{"compound": "TiN", "space_group": "Fm-3m, #225", "system": "Si substituting for Ti", "method": "r²SCAN", "q_Bader(Si) [e]": 3.06, "magnetic moment on the Si atom [Bohr magnetons]": 0.0, "relaxation volume ΔV_rel [Å3]": -2.8, "shortest silicon-nitrogen distance [Å]": 1.95}
{"compound": "the first transition state in the aqueous oxidation of the Si-Ge bond of Si(GeH3)(OH)2-GeH3 (a cluster model of SiGe) by H2O2 with HCl", "system": "3 further explicit waters, etchant at 1 mol/L, its parts already together, multistep oxidation; at this point: Si-O forms and H transfer", "method": "B3LYP-D4/C-PCM", "Si-Ge bond distance (bond to the leaving group) [Å]": 2.406, "abs(ν_imag) [1/cm]": 336, "incipient Si–O bond length [Å]": 1.881, "entering group–reaction centre–leaving group angle [°]": 88}
{"compound": "hexagonal GaN", "system": "H at an interstitial site paired with a N interstitial, charge +1, spin 1/2, about C1 symmetry, nucleus: H with 1 N at 1.03 Å, part of the defect, 1.92 Å from the atom with the most spin", "method": "HSE06", "smallest-magnitude principal value of the ¹H hyperfine tensor [MHz]": 3.11, "middle principal ¹H HFC value by magnitude [MHz]": -18.6, "largest-magnitude eigenvalue of A(¹H) [MHz]": -26.7}
{"compound": "attack of H2SO4(aq) that breaks the Si–N bond of Si(OH)3-NHSiH3 (a cluster representing silicon nitride)", "system": "1 M pre-complexed etchant, +3 explicit H2O, associative route", "method": "LC-ωPBE-D3(BJ)/SMD//B3LYP-D4", "remark": "this method missed its lab check; ωB97M-V's Si-N barriers are far below those from measured etch rates", "effective activation Gibbs energy at 25 °C (maximum rise above the lowest preceding minimum, reactants included) [kJ/mol]": 29.6, "per-bond log10 TST rate (rate in s⁻¹) for 1 M preassociated etchant at T = 25 °C": 7.6}
{"compound": "pristine MgO(100)", "system": "surface O atom (bonded to 4 Mg, and to Mo of the adsorbate; 0.5 Å above the adsorbate-free surface's top heavy atom) beside intact adsorbed MoO2Cl2, areal coverage of 0.71 per square nanometer", "method": "r²SCAN+rVV10", "remark": "a bond of the surface opens", "shortest O–Mg bond [Å]": 2.19, "maximum bond distance r_max(O–Mg) [Å]": 2.37, "r(O_surf–Mo_ads) [Å]": 1.97}
{"compound": "hydroxylated wurtzite ZnO(0001) (5.6 bridging OH/nm²)", "system": "band of the antisymmetric Mo-O stretch of O bonded to Mo and Zn (one mode per cell) at the reacting site after the step O-H* + MoO2Cl2 → O-MoO2Cl* + HCl, 1.1 nm² supercell", "method": "rev-vdW-DF2", "remark": "not checked against measurements; the slab has an unscreened polarization field; the product may have lower forms", "integrated IR absorption intensity per cell, polarised along the surface normal [km/mol]": 0.6}
{"compound": "cation-terminated In0.5Ga0.5As(001)/Al2O3 heterostructure", "system": "O atom (bonded to 1 Al at 1.77 Å and 1 Ga at 1.80 Å with an angle of 116°; 1.8 Å from the defect's centre; 0.1 Å into the amorphous Al2O3 from the interface) at a Ga dangling bond (backed by two As and one O) (charge +1; 0.9 Å into the In0.5Ga0.5As from the interface) in a stack", "method": "r²SCAN ΔSCF on HSE06 geometries", "remark": "atoms' shifts narrowly missed their lab check; one small model of the interface; the alloy is an ordered stand-in", "O 1s binding energy shift relative to the average inside the defect-free amorphous Al2O3 [eV]": -0.91}
{"compound": "amorphous In-Ga-Zn oxide (In:Ga:Zn = 10:1:1)", "system": "In atom (bonded to 5 O at 2.08 to 2.23 Å) (the higher in coupling of 2 such), defect-free, quenched sample 4", "method": "r²SCAN with semicore states", "remark": "such values missed their lab check, which had only other elements; a learned potential made the glass", "nuclear quadrupole interaction constant C_Q(¹¹⁵In) [MHz]": 310}
{"compound": "a-In–Ga–Zn–O with cation ratio In:Ga:Zn = 3:2:1", "system": "In atom (bonded to 6 O at 2.17 to 2.29 Å), defect-free, melt-quenched sample 1", "method": "HSE06 on r²SCAN geometries", "remark": "such values missed their lab check, which had only other elements; a learned potential made the glass; the sign means little, as η is near 1", "nuclear quadrupole interaction constant C_Q(¹¹⁵In) [MHz]": 86}
{"compound": "the reaction Hf(NH)I* → HfNI* + H* on Hf/N-terminated HfN(100)", "method": "harmonic transition-state theory on RPBE//rev-vdW-DF2", "remark": "the program warned about an electronic state; the barrier may be too low, as DFT didn't follow the whole path", "decadic logarithm of the forward rate coefficient in s⁻¹ at 200 °C": 2.2, "decadic logarithm of the forward rate coefficient in s⁻¹ at 300 °C": 4.1, "decadic logarithm of the forward rate coefficient in s⁻¹ at 400 °C": 5.3, "log10 of the reverse rate constant in s⁻¹ at 300 °C, per site at unit coverages": 6.1}
{"compound": "Hf(MeCp)2Me(OMe) adsorbed on bare Co(0001)", "system": "undissociated, 0.68 molecules/nm²", "method": "r²SCAN+rVV10", "remark": "at best metastable, as a reacted form is lower in r2SCAN+rVV10", "surface deformation energy [eV]": 0.04, "E_def(adsorbate) [eV]": 1.35, "interaction energy of the deformed adsorbate and surface [eV]": -3.00, "nonlocal dispersion contribution to the adsorption energy [eV]": -0.90}
{"compound": "polar orthorhombic (Pca21) HfO2 with Al on 12.5% of the cation sites and compensating vacancies on 3.12% of the O sites, with the dopants filling adjacent cation planes in turn, normal to the polar phase's c axis", "system": "stress-free, Hf28Al4O62 cell, single domain, axis 1 the long one and 3 along the polarization as counted from fluorite", "method": "GGA-PBEsol", "remark": "not checked against measurements", "elastic modulus C44 [GPa]": 61, "elastic modulus C55 [GPa]": 41, "elastic modulus C66 [GPa]": 97}